Computed values

Crystal & Space group & Method & Remark & Result \\
\hline
cubic Ag1 H6 Rh1 Sr1 & F$\bar{4}$3m, #216 & PBEsol+SOC & doubtful: it includes the strain energy of another functional's geometry & formation energy from the elements -0.3 eV atom⁻¹ \\
V2Mo3 & Fmmm & DFT-r2SCAN & - & volumetric mass density 8.880 g cm⁻³; average nearest-neighbor distance ⟨d$_{NN}$⟩ 2.660 Å; average distance between Mo and its 8 nearest neighbours 2.667 Å \\
rhombohedral S3 Sn2 Te1 & R$\bar{3}$m, #166 & DFT-r2SCAN & - & cell volume per atom 26 A^3/atom \\
monoclinic Rh1 S2 Te1 & C2/m, #12 & DFT-r2SCAN & - & cell volume per atom 21 A^3/atom \\